When adsorbed InCl3 on unpassivated Si(100) with a p(2×2) buckled-dimer reconstruction (coverage 0.85 per nm², reacted: split into In (on Si) and 3 × Cl (on Si), 3 In-Cl bonds opened) is calculated with ωB97M-V//r2SCAN+rVV10 (remark: the same calculation in r2SCAN+rVV10 missed its lab check; counts from the monomer, though the vapour can be largely dimers; other products may be lower), the reaction energy for chemisorption from the gas, with reaction at the surface (negative = exothermic) is -4.67 eV.

We ran ωB97M-V//r2SCAN+rVV10 on AlMe2(OiPr) adsorbed on dried amorphous SiO2, with strained, exposed Si and 1.4 free OH per nm² (coverage 0.69 per nm², reacted: its Al on 1 O, its O on 1 Si, inserted into a surface bond, and in the surface 1 Si-O bond opened) (remark: the same calculation in r2SCAN+rVV10 missed its lab check; one small patch, and a learned potential made the glass; counts from the monomer, though the vapour can be largely dimers; the surface is metastable, as it has a lower form; other products may be lower) and found that its reaction energy for chemisorption from the gas, with reaction at the surface (negative = exothermic) is -3.65 eV.